Simulation summary

compound; space group; case; functional; V_rel(pair) − ΣV_rel(isolated defects) [Å3]; maximum displacement d_max of the host atoms [angstrom]; O Bader charge [e]; shortest oxygen-molybdenum distance [angstrom]; S Bader charge [e]; shortest sulfur-molybdenum distance [angstrom]
Mo; Im-3m; interstitial oxygen atom paired with a substitutional sulfur atom on the molybdenum site, 108-site supercell, pair separation 4.09 Å, 1 common host neighbor, O coordinated by 5 Mo; r²SCAN; -0.7; 0.84; -1.25; 2.03; -1.09; 2.31